Simulation summary

compound  space group  theory  result
GaHRaSi  P3m1  r2SCAN meta-GGA  occupation n_1s per H atom 1.2; centroid of the occupied H 1s PDOS (E$_{VBM}$ = 0) -4.05 eV
Co$_4$Ir$_5$  I4/mmm  r2SCAN meta-GGA  occupation n_3d per Co atom 7.7; centroid of the occupied Co 3d PDOS (E$_F$ = 0) -2.70 eV; occupation n_5d per Ir atom 7.9; centroid of the occupied Ir 5d PDOS (E$_F$ = 0) -3.79 eV